Relaxed structures from a DFT study of these cases:
- cleavage on the (210) plane of MgO (Fm-3m)
- the (210) surface of MgO (Fm-3m)

They can include metastable forms, forms that only their symmetry keeps from distorting, and reference structures, such as a clean host or a free molecule. Many lattices were held, and may come from another functional. Learned potentials proposed many of the starting structures, and made any amorphous part.

A slab (34 Mg and 34 O atoms), relaxed in r2SCAN with the first 20 atoms held:
68
Lattice="4.1952 0 0 0 9.3808 0 0 0 27.5" pbc="T T F"
O 0 0.938 11.878
Mg 2.098 0.938 11.878
Mg 0 5.628 11.878
O 2.098 5.628 11.878
Mg 0 2.814 12.816
O 2.098 2.814 12.816
O 0 7.504 12.816
Mg 2.098 7.504 12.816
Mg 0 0 13.754
O 2.098 0 13.754
O 0 4.69 13.754
Mg 2.098 4.69 13.754
O 0 1.876 14.692
Mg 2.098 1.876 14.692
Mg 0 6.566 14.692
O 2.098 6.566 14.692
Mg 0 3.752 15.631
O 2.098 3.752 15.631
O 0 8.442 15.631
Mg 2.098 8.442 15.631
O 2.098 6.754 5.355
Mg 0 6.782 5.451
O 0 8.587 6.278
Mg 2.098 8.557 6.305
O 2.098 0.982 7.209
O 0 5.765 7.158
Mg 2.098 5.817 7.155
Mg 0 0.967 7.252
O 0 2.768 8.143
Mg 2.098 2.738 8.181
Mg 0 7.567 8.173
O 2.098 7.573 8.172
Mg 0 4.67 8.905
O 2.098 4.677 8.92
O 0 0.015 9.111
Mg 2.098 0.016 9.104
Mg 0 1.89 10.026
O 2.098 1.883 10.033
O 0 6.558 9.996
Mg 2.098 6.565 9.999
O 0 3.766 10.922
Mg 2.098 3.763 10.93
Mg 0 8.44 10.957
O 2.098 8.441 10.957
Mg 0 0.94 16.552
O 2.098 0.939 16.552
O 0 5.614 16.587
Mg 2.098 5.617 16.579
O 0 2.822 17.512
Mg 2.098 2.815 17.51
Mg 0 7.49 17.483
O 2.098 7.497 17.475
O 0 9.365 18.398
Mg 2.098 9.364 18.405
Mg 0 4.71 18.604
O 2.098 4.703 18.588
Mg 0 1.813 19.336
O 2.098 1.807 19.336
Mg 2.098 6.642 19.328
O 0 6.612 19.366
Mg 0 8.413 20.257
O 2.098 8.399 20.3
O 0 3.615 20.351
Mg 2.098 3.563 20.354
O 0 0.793 21.231
Mg 2.098 0.823 21.204
Mg 0 2.598 22.058
O 2.098 2.626 22.154
